mBEEF run on Al4BNAs4 (space group R3m) finished: formation energy = -0.40 eV/atom